MACE-MPA-0 (machine-learned potential) predicts that Sn3Cu2AuNi6 (Immm) (-2% biaxial strain in the (100) plane) has an E(ε) − E(0) of 8.384 meV per atom and a mean in-plane stress (negative in compression) of -5.090 GPa.
MACE-MPA-0 (machine-learned potential) gives VMnNP (Cc) (-1.6% biaxial strain in the (001) plane) an E(ε) − E(0) of 2.485 meV per atom and a mean in-plane stress (negative in compression) of -1.937 GPa.
vdW-DF2 predicts that ZnCdLi2F6 (R3) (-0.5% biaxial strain in the (11-20) plane) has an E(ε) − E(0) of 0.155 meV per atom and a mean in-plane stress (negative in compression) of -0.407 GPa.
PET-MAD-S 1.6 (machine-learned potential) gives ordered Ge1.5Si1.5N4 (C2) (+0.5% uniaxial strain along [100]) an E(ε) − E(0) of 0.292 meV per atom and a uniaxial stress (+ tensile, − compressive) of 1.798 GPa.
PET-OMAD-S (machine-learned potential) gives cubic TiSrO3 (Pm-3m) (+2% uniaxial strain along [001]) an E(ε) − E(0) of 3.853 meV per atom and a uniaxial stress (+ tensile, − compressive) of 5.155 GPa.
SevenNet-l3i5 (machine-learned potential) predicts that NiCo2Fe2 (R3m) (+1.5% uniaxial strain along [11-20], other dimensions held) has an E(ε) − E(0) of 2.625 meV per atom and a uniaxial stress (+ tensile, − compressive) of 4.865 GPa.
LDA predicts that wurtzite MgTe (-4.5% biaxial strain in the (0001) plane, other dimensions held) has an E(ε) − E(0) of 40.15 meV per atom and a mean in-plane stress (negative in compression) of -4.733 GPa.
MACE-MPA-0 (machine-learned potential) predicts that Ni2Cu3 (C2/m) (-2% uniaxial strain along [100]) has an E(ε) − E(0) of 3.364 meV per atom and a uniaxial stress (+ tensile, − compressive) of -4.745 GPa.
PET-OMAD-S (machine-learned potential) predicts that ScInGa2O6 (R3) (-1.5% biaxial strain in the (0001) plane) has an E(ε) − E(0) of 5.814 meV per atom and a mean in-plane stress (negative in compression) of -5.841 GPa.
PET-OMat-S (machine-learned potential) predicts that rutile GeO2 (P4_2/mnm) (+0.75% uniaxial strain along [110]) has an E(ε) − E(0) of 0.586 meV per atom and a uniaxial stress (+ tensile, − compressive) of 2.570 GPa.
PBEsol gives TeO3 (R-3c) (+2.25% shear strain between [0001] and [11-20]) an E(ε) − E(0) of 3.039 meV per atom and a σ_shear of 3.685 GPa.
PET-OMAD-S (machine-learned potential) predicts that MoW2O9 (Cmmm) (-1% biaxial strain in the (010) plane) has an E(ε) − E(0) of 4.566 meV per atom and a mean in-plane stress (negative in compression) of -4.947 GPa.
PBE predicts that CdK2SiSe4 (I-4) (+1.5% uniaxial strain along [110], other dimensions held) has an E(ε) − E(0) of 0.690 meV per atom and a uniaxial stress (+ tensile, − compressive) of 0.481 GPa.
r²SCAN predicts that Mg3ZnO4 (Pm-3m) (+1.5% shear strain between [001] and [110]) has an E(ε) − E(0) of 0.919 meV per atom and a σ_shear of 2.082 GPa.
LAK gives CoAuAs2 (P-3m1) (+3% biaxial strain in the (10-10) plane) (remark: doubtful: the cell's symmetry or starting geometry may have kept it from a lower structure) an E(ε) − E(0) of 0.564 meV per atom.
MACE-MPA-0 (machine-learned potential) predicts that InSc5N6 (P2/m) (+1.6% biaxial strain in the (001) plane) has an E(ε) − E(0) of 8.201 meV per atom and a mean in-plane stress (negative in compression) of 6.829 GPa.
GFN1-xTB (tight binding) predicts that Ti4CN3 (P4/mmm) (-1% uniaxial strain along [001]) has an E(ε) − E(0) of 0.793 meV per atom and a uniaxial stress (+ tensile, − compressive) of -3.122 GPa.
PET-OMat-S+D3(BJ) (machine-learned potential) predicts that zinc-blende CdTe (F-43m) (+1.2% uniaxial strain along [110]) has an E(ε) − E(0) of 0.436 meV per atom and a uniaxial stress (+ tensile, − compressive) of 0.352 GPa.
PBE+D3(BJ) predicts that HfSSe (P2/m) (+1.5% biaxial strain in the (100) plane) has an E(ε) − E(0) of 4.665 meV per atom and a mean in-plane stress (negative in compression) of 2.191 GPa.
GFN1-xTB (tight binding) gives ordered Sn0.25Si0.25Ge0.5 (P31m) (-3% biaxial strain in the (0001) plane) an E(ε) − E(0) of 17.23 meV per atom and a mean in-plane stress (negative in compression) of -3.481 GPa.
PBE+D3 predicts that ordered Sn0.25Si0.75C (P-43m) (-2.4% uniaxial strain along [111]) has an E(ε) − E(0) of 9.482 meV per atom and a uniaxial stress (+ tensile, − compressive) of -10.92 GPa.
RPBE predicts that SnHfS2Se2 (P2/m) (+1% biaxial strain in the (100) plane, other dimensions held) (remark: doubtful: it includes the strain energy of another functional's geometry) has an E(ε) − E(0) of -8.398 meV per atom.
r²SCAN gives HfSnSi2O8 (Imm2) (+1.6% biaxial strain in the (001) plane, other dimensions held) (remark: doubtful) an E(ε) − E(0) of 6.539 meV per atom.
PET-OMAD-S+D3(BJ) (machine-learned potential) gives ZnHgSeTe (R3m) (+2.4% biaxial strain in the (0001) plane, other dimensions held) an E(ε) − E(0) of 11.70 meV per atom and a mean in-plane stress (negative in compression) of 2.680 GPa.